At the PBEsol on rescaled r²SCAN geometries level, an extra H atom in amorphous Ti47N33O20 (in one cell, at the most stable site, with nearby atoms Ti 1.84, Ti 1.92, Ti 1.95, Ti 2.19 Å away, without zero-point energy) (remark: not checked against measurements; a learned potential made the glass) shows an energy of solution per solute atom at the most favorable site with respect to gas-phase H2 of -0.59 eV.
According to PBEsol on rescaled r²SCAN geometries, one bromine atom introduced into the amorphous Ti37Al27C36 structure (in one cell, at the most stable site, with nearby atoms Al 2.54, Ti 2.54, Ti 2.72, Ti 2.75, Al 2.79, Ti 2.93, Ti 3.18 Å away, without zero-point energy) (remark: not checked against measurements; a most stable site has a host atom moved to another place, and a lower one may have been missed; a learned potential made the glass) has an energy of solution per solute atom at the most favorable site with respect to gas-phase Br2 of -0.64 eV.
According to r2SCAN, one carbon atom introduced into the amorphous Ti42C17N41 structure (in one cell, at the most stable site, with nearby atoms C 1.41, C 1.45, Ti 2.05, Ti 2.57 Å away, without zero-point energy) (remark: not checked against measurements; the glass itself settled at a site, which makes this unsure; a most stable site has a host atom moved to another place, and a lower one may have been missed; a learned potential made the glass) has a lowest-energy-site solution energy per atom vs. diamond of 0.08 eV.
According to PBEsol on rescaled r²SCAN geometries, one oxygen atom introduced into the amorphous Pd80Si20 structure (in one cell, at the most stable site, with nearby atoms Si 1.65, Pd 2.22, Pd 2.23, Pd 2.33 Å away, without zero-point energy) (remark: not checked against measurements; a learned potential made the glass) has a solution energy E_sol at the lowest-energy site (per atom, referenced to triplet O2 gas) of -0.66 eV.
At the RPBE on rescaled r²SCAN geometries level, an extra C atom in amorphous W2C (in one cell, at the most stable site, with nearby atoms W 2.03, W 2.07, W 2.09, W 2.12, W 2.18 Å away, without zero-point energy) (remark: not checked against measurements; a learned potential made the glass) shows a lowest-energy-site solution energy per atom vs. diamond of -0.35 eV.
According to r²SCAN on rescaled PBEsol geometries, one oxygen atom introduced into the amorphous VN structure (begun with parallel moments, in one cell, at the most stable site, with nearby atoms V 1.94, V 1.99, V 2.07, V 2.29 Å away, without zero-point energy) (remark: not checked against measurements; this functional tends to overestimate metals' moments; the magnetic state may change with the impurity at a site; the glass itself settled at a site, which makes this unsure; a most stable site has a host atom moved to another place, and a lower one may have been missed; a learned potential made the glass) has a solution energy E_sol at the lowest-energy site (per atom, referenced to triplet O2 gas) of -3.78 eV.
According to PBEsol on rescaled r²SCAN geometries, one oxygen atom introduced into the amorphous Ti38B25N37 structure (single cell, lowest-energy site, Ti neighbors at 1.98, 2.00, 2.04 and 2.15 Å, no ZPE) (remark: not checked against measurements; a site's energy may be too low, if the glass itself settled; a most stable site has a host atom moved to another place, and a lower one may have been missed; a learned potential made the glass) has a solution energy E_sol at the lowest-energy site (per atom, referenced to triplet O2 gas) of -4.36 eV.
At the r2SCAN level, one sulfur atom introduced into the amorphous Ti35Al15N50 structure (single cell, lowest-energy site, Ti neighbors at 2.32, 2.43, 2.52 and 2.55 Å, no ZPE) (remark: not checked against measurements; the glass itself settled at a site, which makes this unsure; a site's energy may be too low, if the glass itself settled; a most stable site has a host atom moved to another place, and a lower one may have been missed; a learned potential made the glass) shows a solution energy E_sol at the lowest-energy site (per atom, referenced to triplet S2 gas) of -3.11 eV.
At the PBEsol on rescaled r²SCAN geometries level, one fluorine atom introduced into the amorphous Ti47N33O20 structure (one simulated sample, most stable site, local environment of Ti at 2.05, 2.23 and 2.25 Å, neglecting zero-point motion) (remark: not checked against measurements; a cell of the glass isn't fully settled; a most stable site has a host atom moved to another place, and a lower one may have been missed; a learned potential made the glass) shows an energy of solution per solute atom at the most favorable site with respect to gas-phase F2 of -4.91 eV.
According to RPBE on rescaled r²SCAN geometries, an extra Br atom in amorphous TiSi (in one cell, at the most stable site, with nearby atoms Ti 2.56, Ti 2.58, Ti 2.61, Ti 2.62, Ti 2.77, Ti 2.83 Å away, without zero-point energy) (remark: not checked against measurements; a site's energy may be too low, if the glass itself settled; a most stable site has a host atom moved to another place, and a lower one may have been missed; a learned potential made the glass) has an energy of solution per solute atom at the most favorable site with respect to gas-phase Br2 of 0.81 eV.
At the PBEsol on rescaled r²SCAN geometries level, one sulfur atom introduced into the amorphous WSi2 structure (not ZPE-corrected, mean across cells) (remark: not checked against measurements; a most stable site has a host atom moved to another place, and a lower one may have been missed; a learned potential made the glass) shows a solution energy E_sol at the lowest-energy site (per atom, referenced to triplet S2 gas) of -1.07 eV.
According to r2SCAN, one oxygen atom introduced into the amorphous Ni50Zr50 structure (not ZPE-corrected, mean across cells) (remark: not checked against measurements; a site's energy may be too low, if the glass itself settled; a most stable site has a host atom moved to another place, and a lower one may have been missed; a learned potential made the glass) has a solution energy E_sol at the lowest-energy site (per atom, referenced to triplet O2 gas) of -5.39 eV.
According to r2SCAN, an extra S atom in amorphous Ta36Si14N50 (in one cell, at the most stable site, with nearby atoms Ta 2.43, Ta 2.48, Ta 2.50, Ta 2.64 Å away, without zero-point energy) (remark: not checked against measurements; a most stable site has a host atom moved to another place, and a lower one may have been missed; a learned potential made the glass) has a solution energy E_sol at the lowest-energy site (per atom, referenced to triplet S2 gas) of -2.38 eV.
According to RPBE on rescaled r²SCAN geometries, one sulfur atom introduced into the amorphous Ti35Si22N43 structure (single cell, lowest-energy site, Ti neighbors at 2.42, 2.45, 2.49 and 2.59 Å, no ZPE) (remark: not checked against measurements; a site's energy may be too low, if the glass itself settled; a most stable site has a host atom moved to another place, and a lower one may have been missed; a learned potential made the glass) has a solution energy E_sol at the lowest-energy site (per atom, referenced to triplet S2 gas) of -1.10 eV.
At the RPBE on rescaled r²SCAN geometries level, an extra Cl atom in amorphous Ru70Ta30 (in one cell, at the most stable site, with nearby atoms Ru 2.34, Ru 2.38, Ta 2.46, Ta 2.49, Ru 2.84 Å away, without zero-point energy) (remark: not checked against measurements; a learned potential made the glass) shows an energy of solution per solute atom at the most favorable site with respect to gas-phase Cl2 of 0.94 eV.
At the r2SCAN level, one oxygen atom introduced into the amorphous Ta50Si20N30 structure (single cell, lowest-energy site, Ta neighbors at 2.14, 2.17, 2.18 and 2.19 Å, no ZPE) (remark: not checked against measurements; a site's energy may be too low, if the glass itself settled; a most stable site has a host atom moved to another place, and a lower one may have been missed; a learned potential made the glass) shows a solution energy E_sol at the lowest-energy site (per atom, referenced to triplet O2 gas) of -3.53 eV.
According to PBEsol on rescaled r²SCAN geometries, an extra N atom in amorphous Ta50Si20N30 (in one cell, at the most stable site, with nearby atoms Ta 2.08, Ta 2.09, Ta 2.12, Ta 2.14, Ta 2.15 Å away, without zero-point energy) (remark: not checked against measurements; a learned potential made the glass) has an energy of solution per solute atom at the most favorable site with respect to gas-phase N2 of -1.81 eV.
According to r2SCAN, one boron atom introduced into the amorphous W2N structure (in one cell, at the most stable site, with nearby atoms W 2.23, W 2.23, W 2.24, W 2.25, W 2.29, W 2.36, W 2.53 Å away, without zero-point energy) (remark: not checked against measurements; a learned potential made the glass) has a solution energy per solute atom at the energetically preferred site, with respect to α-rhombohedral boron of -2.11 eV.